First-principles data

## SiO2 (amorphous) with 2.1 × 10¹⁴ OSiMe3/cm² and 2.1 × 10¹⁴ OH/cm², etch step (*O)3Si(OSi(CH3)3) + HF(g) + NH3(g) → (*O)2SiF(OSi(CH3)3) + *OH + NH3(g) (HF breaking the Si-O back bond, with NH3 as the proton's relay), initial d(Si-O) = 1.59, 1.61, 1.65, 1.65 Å at the reacting Si, 1.61 Å bond broken, cell area 1.45 nm²
HSE06-D3(BJ)//r2SCAN+rVV10 with a ωB97M-V cluster correction results
remark: r2SCAN+rVV10 missed its lab check on barriers; one patch of a glass that a learned potential made; one site of one small amorphous model
intrinsic activation barrier (referenced to the adsorbed reactants): 0.86 eV
energy of the transition state with respect to the infinitely separated reactants: -0.45 eV
reverse barrier height measured from the adsorbed product state: 0.24 eV